Simulation summary

According to r²SCAN+SOC, orthorhombic Au₅PdCa₆(010) (space group No. 65) (22.6 Å film) has a mean density of states in a window of roughly ±0.2 eV centred on E_F of 0.609 states/eV per atom.
According to PBEsol, monoclinic Ta₂TiC₂(110) (space group No. 15) (17.7 Å film) has a mean density of states in a window of roughly ±0.2 eV centred on E_F of 0.507 states/eV per atom.
According to r²SCAN-L, trigonal erbium oxyselenide (space group No. 164) has a mean density of states in a window of roughly ±0.2 eV centred on E_F of 2.037 states/eV per atom, a spin polarisation near the Fermi level of -95.30 % and a largest on-site spin moment of 2.790 Bohr magnetons.
At the PBEsol level, tetragonal AlGaAu₂Ca(100) (space group No. 119) (6.2 Å film) shows a mean density of states in a window of roughly ±0.2 eV centred on E_F of 0.576 states/eV per atom.
According to SCAN+rVV10, the (110) surface of Sr5MgIn4 (space group P4/mmm) (5.7 Å film) has a mean density of states in a window of roughly ±0.2 eV centred on E_F of 0.836 states/eV per atom.
According to PBEsol, trigonal Co₃Zr₂Hf(101̄0) (space group No. 164) (7.7 Å film) has a mean density of states in a window of roughly ±0.2 eV centred on E_F of 0.927 states/eV per atom and a largest on-site spin moment of 0.000 Bohr magnetons.
At the PBEsol level, monoclinic HgCd₅O₆(010) (space group No. 12) (15.0 Å film) shows a mean density of states in a window of roughly ±0.2 eV centred on E_F of 0.165 states/eV per atom.
According to BEEF-vdW, tetragonal Au₃Mn(100) (space group No. 139) (4.0 Å film) has a mean density of states in a window of roughly ±0.2 eV centred on E_F of 0.401 states/eV per atom, a spin polarisation near the Fermi level of -20.97 % and a largest on-site spin moment of 4.147 Bohr magnetons.